Simulation summary

At the PBEsol on HSE06 geometries level, Pt replacing Zr (PtZr) in monoclinic zirconium oxide (charge +1, spin 1/2, about C1 symmetry, nucleus: Pt with 6 O at 1.93 to 2.10 Å, part of the defect, 1.93 Å from the atom with the most spin) (remark: transition-metal guests' couplings missed their lab check; much of the isotropic part may be the PAW potential's error; the orbital term is left out, and may be large) shows an isotropic hfcc for ¹⁹⁵Pt of -523 MHz.